Simulation summary

compound & space group & method & remark & result \\
\hline
Ca$_{2}$CuAg & No. 38 & r²SCAN & - & absorptive part of the interband relative permittivity at 3 eV 3.8; absorptive part of the interband relative permittivity at 5 eV 2.3 \\
BaCaCdBi$_{2}$ & No. 36 & HSE06 & - & theoretical minimum direct band gap 0.53 eV; theoretical E$_{gap}$ with SO coupling 0.00 eV \\
La$_{2}$NiAu$_{2}$ & No. 12 & r²SCAN & - & C$_{11}$ 99.1 GPa; C$_{12}$ 61.8 GPa; C$_{13}$ 65.2 GPa; C$_{22}$ 103 GPa; C$_{23}$ 63.9 GPa; C$_{33}$ 103 GPa \\
Ba$_{2}$SmOsO$_{6}$ & No. 225 & HSE06 & 4f levels left out & theoretical minimum direct band gap 2.14 eV \\